Calculations on three-coordinated Ge defect (2 × Ge, 1 × O neighbors) near the interface of Ge(001) with HfO₂ (0.4 Å into the Ge from interface 2, the lower (001) face of Ge against HfO2, total charge -1, reaction: Ge-H + H in a bond of the channel → bare Ge + H2) with HSE (remark: one path at one site in one model; the bonds that change differ from those named; may include a change elsewhere in the stack; the products have a lower arrangement; not checked against measurements) yield an energy of the final state relative to the neutral dangling bond alone, H2 in the gas and an electron at the conduction edge of Ge of -0.19 eV.